Computed values

compound, symmetry, case, theory, remark, surface formation energy [J m⁻²]
rhombohedral PbSnSe₂(112̄0) slab, "R3̄m, rhombohedral", 10.6 Å thick film, PET-OMat-S (machine-learned potential), -, 0.37
HfPtSi, P21/m, "(010) surface, 3.9 Å film", GGA-PBEsol, -, 2.37
CaPdZn2Ge, Imm2, "(100) surface, 4.1 Å film", PET-OMAD-S (machine-learned potential), -, 1.01
orthorhombic V₃Cu(010) slab, "Cmmm, orthorhombic", 3.9 Å thick film, HISS, doubtful: it includes the strain energy of another functional's geometry, 2.37
Ga2AlB2As5, Cm, "(010) surface, 3.7 Å film", MACE-MPA-0 (machine-learned potential), -, 0.44
trigonal ordered Mg₀.₅Cd₀.₂₅Hg₀.₂₅Se(112̄0) slab, "P3m1, trigonal", 10.7 Å thick film, N12, doubtful: it includes the strain energy of another functional's geometry, 0.24
orthorhombic BaIrAs₂(001) slab, "Cmcm, orthorhombic", 6.8 Å thick film, r2SCAN+D3(BJ), -, 0.95
tetragonal Nb₅Mo₃(110) slab, "P4/mmm, tetragonal", 4.5 Å thick film, SevenNet-0 (machine-learned potential), -, 2.43
tetragonal Fe₂CoPt(100) slab, "I4̄m2, tetragonal", 5.4 Å thick film, GGA-PBEsol, -, 2.63
orthorhombic Ru₃B(110) slab, "Cmcm, orthorhombic", 8.0 Å thick film, GGA-PBEsol, -, 3.76
Pt3Ag5, P4/mmm, "(110) surface, 5.9 Å film", BLYP, doubtful: it includes the strain energy of another functional's geometry, 0.87
trigonal ordered Mg₀.₂₅Cd₀.₇₅Se₀.₇₅Te₀.₂₅(112̄0) slab, "P3m1, trigonal", 8.7 Å thick film, MACE-MPA-0 (machine-learned potential), -, 0.22
cubic RhIn₂(111) slab, "Fm3̄m, cubic", 3.6 Å thick film, HSE, doubtful: it includes the strain energy of another functional's geometry, 0.89
tetragonal CsNaPo(100) slab, "P4/nmm, tetragonal", 13.4 Å thick film, GGA-PBEsol, -, 0.27
CoPt2, I41/amd, "(110) surface, 8.0 Å film", MEAM (force field), -, 2.29
orthorhombic GaAl₃BAs₅(100) slab, "Imm2, orthorhombic", 7.7 Å thick film, PET-OMat-S (machine-learned potential), -, 0.63